| Crystal | Symmetry | System | Theory | Mean outward shift of the defect site's first shell of neighbours [Å] | Largest shift of a host atom [Å] |
|---|---|---|---|---|---|
| MgCdSSe | R3m | neutral sulfur vacancy defect ($\mathrm{Vac_{S}}$), supercell size: 28 atoms | PBE | -0.281 | 0.492 |
| Zn$_{4}$S$_{3}$Se | P3m1 | neutral sulfur vacancy defect ($\mathrm{Vac_{S}}$) (site 1 of 3), supercell size: 32 atoms | r2SCAN | -0.218 | 0.575 |
| Ba2TiO4 | I4/mmm | neutral Ti vacancy, 35-atom cell | PBEsol | 0.245 | 0.425 |
| iron nickel boride FeNi$_{3}$B$_{4}$ | Pm | neutral iron vacancy defect ($\mathrm{Vac_{Fe}}$), supercell size: 32 atoms | PBEsol | 0.005 | 0.112 |